Calculated properties

We ran HSE on P substituting for Ge paired with a Si vacancy defect in zinc-blende SiGe (atomically ordered alloy, nearly Cs-symmetric defect with q = 0 and S = 1/2) and found that its integrated spin density summed over all Ge sites is 0.70 electrons, its integrated spin density summed over all P sites is 0.01 electrons and its integrated spin density summed over all Si sites is 0.29 electrons.